DFT results

Q: What does vdW-DF-cx give for Mo₂S₃ (space group P2₁/m)?
A: The lattice parameter a is 6.074 angstrom, the b-axis lattice constant is 3.167 angstrom, the unit-cell edge length c is 8.569 angstrom and the unit-cell angle β is 102.61 °.